Calculated properties

WC gives Sr2MnFeO6 [P4/mmm] (+2.25% shear strain between [110] and [001]) a density of states within about 0.2 eV of the Fermi level of 0.236 states/eV per atom, a spin polarisation near the Fermi level of 22.71 % and a largest spin moment on one atom of 2.736 μB.
DFT-PBEsol gives RuMoN [P4/nmm] a density of states within about 0.2 eV of the Fermi level of 0.849 states/eV per atom, a Drude plasma energy (mean over directions) of 4.586 eV, a Drude plasma energy (in the basal plane) of 5.313 eV, a Drude plasma energy (along c) of 2.575 eV, a resistivity times mean free path, ρλ (mean over directions) of 9.290 10⁻¹⁶ Ω m² and a resistivity times mean free path, ρλ (in the basal plane) of 7.018 10⁻¹⁶ Ω m².
SCAN predicts that TiN (biaxial ε_∥ = +2.4%, (111) plane) has a density of states within about 0.2 eV of the Fermi level of 0.414 states/eV per atom and a mean Fermi velocity of 7.123 10⁵ m/s.
DFT-r2SCAN predicts that VAlO3 [No. 148] has a density of states within about 0.2 eV of the Fermi level of 0.182 states/eV per atom, a spin polarisation near the Fermi level of 100 % and a largest spin moment on one atom of 1.843 μB.
DFT-PBEsol gives NbN [No. 186] a density of states within about 0.2 eV of the Fermi level of 0.294 states/eV per atom, a mean Fermi velocity of 3.333 10⁵ m/s and an energy relative to the rocksalt structure of 282.6 meV/atom.
DFT-PBE gives RuNi [No. 10] a density of states within about 0.2 eV of the Fermi level of 1.484 states/eV per atom.
DFT-PBE gives Pt5ZnAs [No. 123] a density of states within about 0.2 eV of the Fermi level of 0.461 states/eV per atom.
DFT-r2SCAN gives Pd3Ag3Sn2 [Pmm2] (-2.4% biaxial strain in the (100) plane) a density of states within about 0.2 eV of the Fermi level of 0.362 states/eV per atom and a mean in-plane stress, positive in tension of -4.762 GPa.
RPBE gives ordered Cd0.5Zn0.5Te [No. 166] a density of states within about 0.2 eV of the Fermi level of 0.459 states/eV per atom and a mean Fermi velocity of 5.223 10⁵ m/s.
DFT-PBEsol gives TiWO5 [No. 38] a density of states within about 0.2 eV of the Fermi level of 0.084 states/eV per atom.
DFT-r2SCAN predicts that Si5C4Ge [R3m] (at 5 GPa) (remark: doubtful: the cell's symmetry or starting geometry may have kept it from a lower structure) has a density of states within about 0.2 eV of the Fermi level of 0.212 states/eV per atom.
WC gives CoAg2Cu [No. 187] a density of states within about 0.2 eV of the Fermi level of 0.786 states/eV per atom, a mean Fermi velocity of 4.152 10⁵ m/s, a spin polarisation near the Fermi level of -60.36 % and a largest spin moment on one atom of 1.896 μB.